1. cubic F6 Sn1 Ti1 in #225: MGGAC (remark: doubtful) conduction-band effective mass 5.56 m_e
2. CaZnSi in P63/mmc: r²SCAN a 4.197 Å, lattice parameter c 8.293 Å, density ρ 3.505 g/cm³, mean nearest-neighbour distance 2.679 Å, minimum first-shell distance around Zn 2.423 Å, maximum distance from Zn to its first-shell neighbors 2.423 Å